First-principles data

crystal & system & method & length of the shortest nitrogen–nitrogen bond [Å] & longest N-N bond distance [Å] & height above the topmost non-hydrogen atom of the adsorbate-free surface [Å] \\
\hline
clean Ge(100)-p(2×2) with buckled dimers & N atom (bonded to 2 N) of intact adsorbed benzotriazole, surface coverage 0.78 nm⁻² & r²SCAN+rVV10 & 1.30 & 1.32 & 0.9 \\